a 2-atom Zn cluster on bare Si(100), with buckled dimers (p(2×2)), lowest form found, unreacted with the surface by r²SCAN+rVV10 (remark: this method missed its lab check) → average adatom–adatom binding energy per atom of the cluster, isolated-adatom reference (positive = attractive) 0.20 eV, detachment energy of one atom to an isolated adatom 0.39 eV, energy per metal atom referenced to the bulk phase of the metal -0.02 eV, E_b = (E_slab + n E_atom − E_cluster/slab)/n 1.70 eV
5-atom Zn cluster on α-cristobalite SiO2(101) at 4.9 F nm⁻², lowest-energy structure found, unreacted with the surface by rev-vdW-DF2 (remark: the same calculation in r2SCAN+rVV10 missed its lab check; a larger cell may hold a lower, longer shape) → average adatom–adatom binding energy per atom of the cluster, isolated-adatom reference (positive = attractive) 0.12 eV, detachment energy of one atom to an isolated adatom 0.13 eV, energy per metal atom referenced to the bulk phase of the metal 0.87 eV, E_b = (E_slab + n E_atom − E_cluster/slab)/n 0.24 eV, fragmentation energy into adsorbed clusters of 3 and 2 atoms 0.53 eV
a 4-atom Fe cluster on bare β-Si3N4(0001), lowest form found, unreacted with the surface by HSE06+D3(BJ)//r²SCAN+rVV10 (remark: the same calculation in r2SCAN+rVV10 missed its lab check; the surface is metastable, as it has a lower form) → average adatom–adatom binding energy per atom of the cluster, isolated-adatom reference (positive = attractive) -0.27 eV, E_b = (E_slab + n E_atom − E_cluster/slab)/n 4.09 eV, fragmentation energy into adsorbed clusters of 2 and 2 atoms 0.35 eV